Computed values

1. an extra N atom in amorphous TiSi, mean over cells: DFT (r2SCAN) (remark: not checked against measurements; a learned potential made the glass) zero-point correction to the activation energy of permeation (from N2 gas) -0.01 eV
2. additional O atom in a-Ru70Ta30, ensemble average over cells: DFT (r2SCAN) (remark: not checked against measurements; a learned potential made the glass) zero-point correction to the activation energy of permeation (from triplet O2 gas) 0.01 eV
3. additional O atom in a-TiSi, ensemble average over cells: DFT (r2SCAN) (remark: not checked against measurements; a learned potential made the glass) zero-point correction to the activation energy of permeation (from triplet O2 gas) 0.01 eV
4. additional N atom in a-MoN, ensemble average over cells: DFT (r2SCAN) (remark: not checked against measurements; the glass itself settled at a saddle, which makes this unsure; one hop may have a higher saddle; the chain of hops may not join up in DFT; leaves out a cell with no converged saddle; exchange with the host's own atoms wasn't searched, and may be easier; a learned potential made the glass) zero-point correction to the activation energy of permeation (from N2 gas) 0.00 eV